Simulation summary

1. TaMn2Ga5 (I4/mmm): r²SCAN ε″ (interband, 0.5 eV) 40, ε″ (interband, 0.75 eV) 41, ε″ (interband, 1 eV) 33, ε″ (interband, 1.25 eV) 27, ε″ (interband, 1.5 eV) 27, ε″ (interband, 2 eV) 26
2. BaPd2Zn3 (Cmcm): r²SCAN avg. Bader vol. (Ba) 27.1 Å3, avg. Bader vol. (Pd) 21.1 Å3, avg. Bader vol. (Zn) 16.8 Å3